Calculated properties

Task: estimate the r2SCAN+rVV10 result for Fe_5 on α-cristobalite SiO2(101) with 4.9 F/nm² (remark: this method missed its lab check; reactions weren't searched for, so a lower one may exist).
Answer: energy of a form that breaks surface bonds, relative to the lowest intact form -0.50 eV